| Crystal | Space group | System | Theory | Remark | Result |
|---|---|---|---|---|---|
| Cl5CsNiRb | Imm2 | - | r²SCAN | - | density 3.021 g/cm³; mean distance to the nearest neighbour 2.551 Å; lattice constant a 7.065 Å; lattice constant b 7.285 Å; lattice constant c 9.705 Å; mean distance from Cs to its 10 nearest neighbours 3.551 Å |
| AlAs7Ga7Sb | R3m | neutral Al antisite on the As site (AlAs) (site 3 of 7), 48-atom cell, chemical potentials of the pure elements | BEEF-vdW | doubtful: it includes the strain energy of another functional's geometry | formation energy 3.3 eV |
| B2Rh3Y | P6/mmm | N incorporated on the B sublattice (NB), sublattice concentration 1/12 | r²SCAN | - | substitution energy 2.3 eV |
| P2S6Ti | R3 | neutral interstitial Li (Li_{i}), 36-atom supercell | r2SCAN+D3(BJ) | - | net spin moment of the cell 1 μB; largest spin moment on one atom 0.276 μB |
| NiAs-type niobium monosulfide | - | W incorporated on the Nb sublattice (WNb), sublattice concentration 1/24 | GGA-PBEsol | - | density of states within about 0.4 eV of the Fermi level 0.608 states/eV per atom |
| CrOs2S8W5 | P1 | - | GGA-PBEsol | - | longitudinal speed of sound in a polycrystal 5.230 km/s; transverse speed of sound in a polycrystal 2.832 km/s; elastic Debye temperature 379.2 K |
| Ga2ScZn2 | I4/mmm | (100)-oriented surface, 7.8 Å thin film | HISS | doubtful: it includes the strain energy of another functional's geometry | surface energy 1.4 J/m2 |
| CGa2V6 | I4/mmm | - | HSE | - | density of states within about 0.2 eV of the Fermi level 0.590 states/eV per atom |
| Cu2Sc2Si3 | P21/m | neutral Cu antisite on the Sc site (CuSc) (12-fold site), 28-atom cell, chemical potentials of the pure elements | HSE | doubtful: it includes the strain energy of another functional's geometry | formation energy 3.1 eV |
| MnPt6Ti5 | Immm | - | SevenNet-0 (machine-learned potential) | - | lowest optical phonon at the zone centre (negative if imaginary) 32.81 cm⁻¹ |
| K2NbO6Ru | Fm-3m | N incorporated on the O sublattice (NO), sublattice concentration 1/24 | DFT-LDA | - | density of states within about 0.4 eV of the Fermi level 0.423 states/eV per atom |
| AgCa4Mg | P4/mmm | Li incorporated on the Ag sublattice (LiAg), sublattice concentration 1/4 | DFT-LDA | doubtful: it includes the strain energy of another functional's geometry | substitution energy 0.7 eV |